Compound & Symmetry & System & Functional & Remark & Result \\
\hline
wurtzite GaN & - & nearest-neighbor As$_{\mathrm{N}}$–As$_{\mathrm{N}}$ pair, charge +2, atom: As with 4 Ga at 2.31 to 2.49 Å and 1 As at 2.55 Å, part of the defect & r²SCAN ΔSCF & such values missed their lab check & initial-state contribution to the As 3d core-level shift relative to substitutional As on the Ga site in charge state +2 -2.91 eV \\
CuAu-I ordered InGaAs2 & P-4m2 & Sb on Ga's site, In and Ga in alternate (001) planes (the real alloy is mostly random), charge +2, atom: As with 1 Ga at 2.53 Å, 1 Sb at 2.63 Å and 2 In at 2.67 Å, 2.6 Å from the defect & r²SCAN ΔSCF & such values missed their lab check; one k-point can split like atoms by about 0.3 eV & As 3d initial-state CLS vs. defect-free bulk 1.04 eV \\